1. RbCdPBr3Cl3 (space group P1): rev-vdW-DF2 (remark: doubtful) hole mass (harmonic mean over directions) 4.356 m_e
2. Zr3As2O3 (space group Cmcm): r2SCAN+D3(BJ)-ATM hole mass (harmonic mean over directions) 0.672 m_e
3. Au4H4SeS3 (space group Cm): rev-vdW-DF2 hole mass (harmonic mean over directions) 0.397 m_e
4. Ba3HfZrSnO9 (space group P3m1): r2SCAN meta-GGA (remark: doubtful) hole mass (harmonic mean over directions) 1.230 m_e
5. Mg2Zn2Se3Te (space group Cm): r2SCAN meta-GGA (remark: doubtful) hole mass (harmonic mean over directions) 0.334 m_e
6. Li2MgZnAs2 (space group P-4m2): BLYP hole mass (harmonic mean over directions) 0.174 m_e, shear modulus (Hill average) 39.01 GPa, Young's modulus (Hill average) 92.98 GPa, elastic constant C11 100.9 GPa, elastic constant C12 24.28 GPa
7. RbNa2SbO4 (space group I-42m): mTASK (remark: doubtful) hole mass (harmonic mean over directions) 4.113 m_e
8. In2Ga3AlP6 (space group P-4m2): r2SCAN meta-GGA hole mass (harmonic mean over directions) 0.249 m_e